{"formula": "PdAuSn8 intermetallic", "sg": "C222, #21", "xc": "DFT (PBEsol)", "wavenumber of the lowest-lying optical phonon at the Brillouin zone centre (negative if imaginary) [cm⁻¹]": 38.91}
{"formula": "yttrium scandium nitride YScN2", "sg": "C2/m, #12", "case": "neutral yttrium self-interstitial (Y_i), pure-element reservoirs, 32-atom supercell", "xc": "vdW-DF", "remark": "doubtful: it includes the strain energy of another functional's geometry", "E_form [eV]": 7.21}
{"formula": "α-quartz GeO2(0001) slab", "case": "7.5 Å thin film", "xc": "DFT-LDA", "computed minimum vertical band gap [eV]": 2.920, "experiment": "bulk GeO2 (hexagonal, quartz type, P3121): band gap 6.6 eV"}
{"formula": "W2SiGe", "sg": "Pmm2", "case": "neutral W vacancy (next to 2 Ge and 4 Si), 32-atom cell", "xc": "DFT (PBE)", "DOS near E_F (about ±0.4 eV) [states/eV per atom]": 0.465}
{"formula": "SeTe8(100) slab", "sg": "C2, #5", "case": "7.4 Å thin film", "xc": "DFT (PBEsol)", "E_surf [J m⁻²]": 0.20}
{"formula": "MgCdZn4O6", "sg": "R3", "xc": "DFT (PBEsol)", "directional harmonic mean hole mass ⟨1/m_h*⟩⁻¹ [m₀]": 0.480, "MgZn2O3–CdZn2O3 mixing energy (R3 endmembers as reference) [meV/atom]": -1.957}
{"formula": "gallium aluminum carbide Ga2Al2C3", "sg": "R-3m, #166", "case": "(11-20) surface plane, 5.0 Å thin film", "xc": "PBE+D3(BJ)", "ionization potential (IP) [eV]": 4.72}
{"formula": "vanadium tin sulfide VSnS4", "case": "2D slab", "xc": "DFT (PBEsol)", "remark": "doubtful: the average over energy may be far from the value at the Fermi level itself, and can even change the other way", "DOS near E_F (about ±0.4 eV) [states/eV per atom]": 0.503}
{"formula": "titanium nitride Ti2N", "sg": "I4_1/amd, #141", "case": "(001) surface plane, 8.7 Å thin film", "xc": "DFT-LDA", "avg. NN distance r_NN [Å]": 2.025, "film thickness (nucleus to nucleus) [Å]": 6.749, "min. internuclear distance [Å]": 1.996}
{"formula": "rutile VO2", "sg": "P42/mnm", "case": "(001) surface, 7.0 Å film", "xc": "DFT (PBEsol)", "DOS near E_F (about ±0.2 eV) [states/eV per atom]": 0.472, "DOS spin polarization near E_F [%]": 81.24, "highest spin moment of any atom [μB]": 0.916}
{"formula": "Ti2AgCu intermetallic", "sg": "P4mm, #99", "case": "(110) surface plane, 6.7 Å thin film", "xc": "EAM (force field)", "E_surf [J m⁻²]": 1.31}
{"formula": "titanium vanadium oxide TiVO4", "sg": "P-42_1m, #113", "case": "(100) surface plane, 6.8 Å thin film", "xc": "WC", "highest spin moment of any atom [μB]": 1.434}